First-principles data

When InNTi2 (P63/mmc) is measured, the band gap is 0 eV (Cr2AlC type, a metal, no gap). HSE predicts that InNTi2 MAX phase has a theoretical band gap of 0.00 eV.
GW (G₀W₀@r²SCAN) predicts that Cd3Mg2S2Te3 [No. 160] has a theoretical min. direct gap of 1.557 eV.